First-principles data

Within vdW-DF-C09, monoclinic HgZnSTe in Cm, no. 8 is found to have an E_form of -0.30 eV atom⁻¹. Within r2SCAN+SOC, tetragonal BaCa3Pd in I4mm, no. 107 (remark: doubtful: it includes the strain energy of another functional's geometry) is found to have an E_form of -0.30 eV atom⁻¹. orthorhombic Ni4Cu2Ag in Amm2, no. 38 was studied in PBEsol, where its E_form equals 0.11 eV atom⁻¹. Within MACE-MPA-0 (machine-learned potential), orthorhombic HgZnSeTe in Pmn21, no. 31 is found to have an E_form of -0.38 eV atom⁻¹. trigonal In2SnSiO6 in P31m, no. 157 was studied in BLYP, where its E_form equals -1.61 eV atom⁻¹. Within HSE06, tetragonal Pt8CuAg3 in P-4m2, no. 115 (remark: doubtful: it includes the strain energy of another functional's geometry) is found to have an E_form of 0.00 eV atom⁻¹. Within r2SCAN+rVV10, a sheet of Bi2Sb2STe5 in P2/m (1 layer) (remark: doubtful: it includes the strain energy of another functional's geometry) is found to have an E_form of -0.16 eV atom⁻¹. Within HSE06, SrPdCuGe2 in I-4m2 (remark: doubtful: it includes the strain energy of another functional's geometry) is found to have an E_form of -0.57 eV atom⁻¹. orthorhombic Fr4RbBr5 in Immm, no. 71 was studied in PET-MAD-S 1.6+D3(BJ) (machine-learned potential) (remark: doubtful: it relaxed to a cell whose proportions differ from the given one's by over 8%), where its E_form equals -2.04 eV atom⁻¹. tetragonal UCuAs2 in P4/nmm, no. 129 was studied in PBEsol, where its E_form equals -0.44 eV atom⁻¹. trigonal ordered Hg0.25Zn0.75Se in P3m1, no. 156 was studied in PBEsol, where its E_form equals -0.53 eV atom⁻¹. Within MACE-MPA-0 (machine-learned potential), hexagonal Zr3PdAu2Zn3 in P-62m, no. 189 is found to have an E_form of -0.50 eV atom⁻¹. Within r2SCAN+rVV10, RhMn3Te8 in R-3m is found to have an E_form of -0.41 eV atom⁻¹. triclinic Cu2ZnSiTe2Se2 in P1, no. 1 was studied in PET-OMAD-S (machine-learned potential), where its E_form equals -0.24 eV atom⁻¹. Y4RhAl in F-43m was studied in MS0 (remark: doubtful: it includes the strain energy of another functional's geometry), where its E_form equals -0.54 eV atom⁻¹. monoclinic Ca2PbBr6 in C2/m, no. 12 was studied in r2SCAN+rVV10+SOC (remark: doubtful: it includes the strain energy of another functional's geometry), where its E_form equals -2.04 eV atom⁻¹. trigonal In2Ga4PSb5 in P3m1, no. 156 was studied in PBEsol, where its E_form equals -0.06 eV atom⁻¹. orthorhombic Ca2Zn2CuAl in Cmcm, no. 63 was studied in PBEsol, where its E_form equals -0.26 eV atom⁻¹. Within LDA, monoclinic WMo3P6SbAs in Cm, no. 8 (remark: doubtful: it includes the strain energy of another functional's geometry) is found to have an E_form of -0.44 eV atom⁻¹. Within SevenNet-l3i5 (machine-learned potential), KOsF6 in R-3 is found to have an E_form of -2.19 eV atom⁻¹. Pd3Se in Cmcm was studied in r2SCAN-L (remark: doubtful: it includes the strain energy of another functional's geometry), where its E_form equals -0.15 eV atom⁻¹. Within rev-vdW-DF2, MnNiSeS3 in Cm is found to have an E_form of -0.48 eV atom⁻¹. Within r2SCAN+SOC, cubic TaNb5 in F-43m, no. 216 is found to have an E_form of 0.13 eV atom⁻¹. Within r2SCAN, cubic AgAu3In4Sn4 in P-43m, no. 215 is found to have an E_form of -0.14 eV atom⁻¹.